Computed values

## SiO2(101) (α-cristobalite, single SiOH: 4.9 nm⁻²), surface O atom (bonded to Si, and to Si of the adsorbate; 0.1 Å above the adsorbate-free surface's top heavy atom) beside the adsorbed product of the step O-SiH(NMe2)2* → O-SiH2(NMe2)* + MeN=CH2 (earlier: SiH(NMe2)3 binds at O-H and loses NMe2 as HNMe2), adsorbed at a surface density of 0.61 × 10¹⁴ per cm²
r2SCAN ΔSCF on r2SCAN+rVV10 geometries results
remark: its lab check passed, but had no case like this; the product may have lower forms
core-level O 1s binding energy (from the vacuum level of the adsorbate-free surface, calibrated to one measured line): 538.04 eV
core-level O 1s binding-energy shift (relative to the substrate's own line): 0.07 eV
initial-state part of the O 1s shift (relative to the substrate's own line): 0.05 eV
final-state (screening) part of the O 1s shift (relative to the substrate's own line): 0.02 eV

## gaseous GeO, name: germanium monoxide
ωB97M-V without VV10//ωB97X-D3(BJ) results
remark: not checked against measurements
mean static electronic polarizability: 4.58 Å³

## Nb (Im-3m, cubic), slip on (100) with slip vector [001]
LDA on r2SCAN geometries results
remark: not checked against measurements
unstable stacking fault energy (relaxed only along the normal): 2122 mJ/m²

## glassy InGaZnO4, O atom (bonded to 2 Ga and 1 Zn; 3.49 Å from the defect) at an O vacancy holding one H (charge +1; as H on metal; the missing O was bonded to 1 In and 3 Zn; nearest metals Zn at 1.8 Å, Zn at 2.0 Å, In at 2.2 Å, Zn at 2.6 Å and Ga at 3.3 Å)
DFT-r2SCAN results
remark: such values missed their lab check; a learned potential made the glass
quadrupole coupling C_Q of ¹⁷O: 4.87 MHz
field-gradient asymmetry η: 0.16